PBEsol gives cubic CoMoTaTi [F-43m] a formation energy of -0.25 eV/atom.